{"compound": "monoclinic tungsten diphosphide(100) surface", "system": "7.4 Å film", "method": "DFT (PBEsol)", "density of states within about 0.2 eV of the Fermi level [states/eV per atom]": 0.476}